Computed values

Crystal	Symmetry	Functional	Valence spin splitting [meV]	Valence spin splitting coefficient α [eV Å]	Conduction spin splitting [meV]	Conduction spin splitting coefficient α [eV Å]
Lu2C3N6	R-3c	r2SCAN + SOC	0.00	0.00	0.00	0.00